Q: What does r²SCAN give for Cs2AlGaC4O12 [P-1, #2] (+2% uniaxial deformation along [100])?
A: The longest distance from Cs to its first shell of neighbours is 3.088 Å and the mean transverse strain is -0.589 %.

Task: estimate the HSE result for CsTiSe2 [C2/c] (-1% biaxial strain in the (100) plane).
Answer: longest distance from Cs to its first shell of neighbours 3.972 Å and strain normal to the (100) plane 0.880 %

Q: What does HSE give for ordered Cs0.75Na0.25Te [Immm, #71]?
A: The longest distance from Cs to its first shell of neighbours is 4.414 Å.

Task: estimate the HSE result for CsYHgSe3 [Cmcm, #63] (-0.75% uniaxial deformation along [010]).
Answer: longest distance from Cs to its first shell of neighbours 4.280 Å and mean transverse strain 0.104 %

Task: estimate the r²SCAN result for Cs3RbIr2Cl2Br10 [Pmm2, #25] (at 4 GPa).
Answer: longest distance from Cs to its first shell of neighbours 3.585 Å and change in volume -16.23 %

Task: estimate the r²SCAN result for Cs2NiRhS4 [P2/c, #13] (-2% uniaxial deformation along [010]).
Answer: longest distance from Cs to its first shell of neighbours 3.709 Å and mean transverse strain 0.483 %

Task: estimate the HSE result for Cs2Rh2NiS4 [Cmme] (-2.4% biaxial strain in the (001) plane).
Answer: longest distance from Cs to its first shell of neighbours 4.153 Å

Q: What does r²SCAN give for cesium uranyl chloride [C2/m, #12] (+3% (010) biaxial strain)?
A: The longest distance from Cs to its first shell of neighbours is 3.856 Å and the strain normal to the (010) plane is -2.175 %.